Simulation summary

According to PBEsol, VRuRhPt (Pmmm, no. 47) has a lowest zone-center optical phonon frequency (negative if imaginary) of 52.52 cm⁻¹, a λ of 0.300 and a 300 K electron mean free path of 9.731 nm.
According to r²SCAN, GaBP2 (Cm) has a calculated Vickers hardness (empirical relation) of 13.54 GPa, a polycrystalline longitudinal sound velocity of 7.903 km/s, a transverse elastic wave velocity in the polycrystal of 4.871 km/s and a θD from the mean sound velocity of 639.6 K.